Simulation summary

Formula, Space group, Case, Functional, Result
Sb2AsSe2, C2/m, -, r²SCAN+rVV10, ΔH_f -0.20 eV atom⁻¹
Cu2CdSiS4, Pmn21, "light: 520, lifetime: 1, gap: G0W0, bands: semilocal", "a photovoltaic cell's simulation (drift-diffusion, with G0W0's gap and AMSET on r²SCAN's bands)", η_PV (520 nm laser illumination) 45.1 %; Voc (520 nm laser) 1.41 V; J_sc/P_in (520 nm laser) 405 mA/W; FF under 520 nm laser irradiation 79 %
Ba2Ca(PO4)2, C2/m, -, DFT (r2SCAN), magnetization M 0.00 μB per atom
YMnAl(1 1 0), Imma, -, DFT (r2SCAN), surface formation energy 1.42 J m-2